## SnCdSeTe in P4/mmm, on the lattice of SnGeSeTe
PBE results
density of states within about 0.2 eV of the Fermi level: 0.218 states/eV per atom
mean Fermi velocity: 6.843 10⁵ m/s

## AgLiNb2O6 in R3, on the lattice of NaLiNb2O6
PBEsol results
computed band gap: 2.09 eV

## Cs$_{5}$RbCl$_{6}$ in P2/m
WC results
formation energy: -2.22 eV/atom

## 15R-zinc(II) sulfide in R3m
PBE+D2 results
computed smallest direct gap: 2.242 eV
measured: ZnS (sphalerite, F-43m): band gap = 3.6 eV